Task: estimate the r²SCAN+rVV10 result for a (0 1 0) slab of ScPb2BiO6 in P2_1/c, no. 14 (slab thickness = 5.8 Å).
Answer: electron affinity 3.68 eV

Task: estimate the PBEsol+D3 result for a 2D slab of Sn2S3Se in Cm, no. 8 (number of layers: 2) (remark: doubtful).
Answer: electron affinity 5.38 eV

Task: estimate the AM05 result for a (0 0 1) slab of TeSe in P2_12_12_1, no. 19 (slab thickness = 11.2 Å).
Answer: electron affinity 3.96 eV

Q: What does SCAN+rVV10 give for a neutral missing Se atom (v_Se) (next to 3 Sb) in a sheet of InSbSSe2 (supercell size: 35 atoms) (remark: doubtful)?
A: The electron affinity is 4.48 eV.

Task: estimate the HLE16 result for a (0 1 0) slab of CdSnAsSb in Cc, no. 9 (slab thickness = 17.9 Å).
Answer: electron affinity 5.37 eV

Q: What does r²SCAN+SOC give for a (0 1 0) slab of Cu2HgGeS3Te in Cm, no. 8 (slab thickness = 7.9 Å)?
A: The electron affinity is 4.21 eV.

Q: What does SCAN give for a 2D slab of ZrTiSe4?
A: The electron affinity is 5.43 eV.

Task: estimate the PBEsol result for a (0 1 0) slab of MgCd2Te3 in Cc, no. 9 (slab thickness = 13.7 Å).
Answer: electron affinity 3.83 eV

Q: What does r²SCAN+rVV10 give for the (100) surface of KNaCdSnS4 in I-4 (13.9 Å film)?
A: The electron affinity is 3.98 eV.

Task: estimate the HSE06 result for the (010) surface of monoclinic ScOF in P21/c (10.2 Å film).
Answer: electron affinity 1.15 eV

Q: What does HSE06 give for a neutral Bi-on-Br antisite defect (Bi_Br) in a sheet of BiSeBr (supercell size: 36 atoms) (remark: doubtful)?
A: The electron affinity is 4.89 eV.

Q: What does PBEsol give for a (1 1 0) slab of Ca3LaGe2 in Pmc2_1, no. 26 (slab thickness = 8.5 Å)?
A: The electron affinity is 3.23 eV.